Computed values

- tungsten trioxide (WO3) [P63/m]: DFT (r2SCAN) density 6.24 g/cm³, energy above competing phases 131 meV/atom, cohesive energy 6.30 eV/atom; vs experiment: WO3 (P21/c): density 7.16 g/cm³, cohesive energy 2439.8 kJ/mol, or 6.3217 eV per atom (enthalpy of atomisation at 298.15 K)
- Th3Be2Ge3H [P-62m]: DFT (r2SCAN) density 8.68 g/cm³, energy above competing phases -6 meV/atom, cohesive energy 5.09 eV/atom, states at Fermi level 0.32 per eV per atom
- Zr2GeWN6 [R3]: DFT (r2SCAN) density 6.92 g/cm³, cohesive energy 6.07 eV/atom
- ScZrCN [P4/mmm]: DFT (r2SCAN) density 5.49 g/cm³, cohesive energy 6.97 eV/atom, states at Fermi level 0.131 per eV per atom
- Y2(CO3)2(SO4) [P21212]: DFT (r2SCAN) density 3.16 g/cm³, energy above competing phases 43 meV/atom, cohesive energy 6.00 eV/atom
- Cu6WSiSe8 [F-43m]: DFT (r2SCAN) density 5.97 g/cm³, energy above competing phases -18 meV/atom, cohesive energy 3.89 eV/atom
- S3O8 [P1]: r²SCAN+rVV10 density 2.20 g/cm³, cohesive energy 4.01 eV/atom
- 1T-nickel ditelluride [P-3m1]: DFT-PBEsol density 7.97 g/cm³, states at Fermi level 0.54 per eV per atom; vs experiment: density 7.52 g/cm³ (CdI2 type, X-ray density, second preparation, X-ray powder diffraction)
- RbY(TeO3)2 [P21/c]: DFT (r2SCAN) density 4.78 g/cm³, energy above competing phases 23 meV/atom, cohesive energy 4.66 eV/atom
- LiIr(SO4)2 [C2/m]: DFT-PBEsol density 4.80 g/cm³
- CuNH2 [Cmcm]: optB86b-vdW density 3.13 g/cm³, energy above competing phases 134 meV/atom
- chalcopyrite cadmium silicon arsenide: r²SCAN+rVV10 density 5.09 g/cm³, energy above competing phases -48 meV/atom, cohesive energy 3.26 eV/atom; vs experiment: density 5.12 g/cm³ (chalcopyrite, from lattice constants)
- NaInSi2O6 [C2/c]: r²SCAN+rVV10 density 4.18 g/cm³, energy above competing phases -35 meV/atom, cohesive energy 5.74 eV/atom; vs experiment: density 4.13 g/cm³ (pyroxene, calculated from X-ray cell)
- Ca2GaSiC6 [P3m1]: DFT (r2SCAN) density 2.97 g/cm³, cohesive energy 5.97 eV/atom, states at Fermi level 0.212 per eV per atom
- Na2Ba(O2)2 [C2/m]: r²SCAN+rVV10 density 4.06 g/cm³, energy above competing phases 30 meV/atom, cohesive energy 3.87 eV/atom
- InSn5Ta2S4 [P-6m2]: r²SCAN+rVV10 density 7.28 g/cm³, energy above competing phases 71 meV/atom, cohesive energy 4.68 eV/atom, states at Fermi level 0.36 per eV per atom